First-principles data

hexagonal boron nitride, Be–Be defect pair (Be_B–Be_B), at the measured lattice, charge 0, spin 1, about C1 symmetry, nucleus: B with 3 N at 1.44 to 1.46 Å, 3.97 Å from the atom with the most spin
functional: DD-PBE0 on HSE06 geometries
isotropic ¹¹B hyperfine coupling constant: -10.2 MHz
b(¹¹B) (A∥ = a + 2b): 1.68 MHz
¹¹B quadrupolar coupling constant CQ: 3.76 MHz
N↑ − N↓ in the atom's Voronoi cell: -0.006 electrons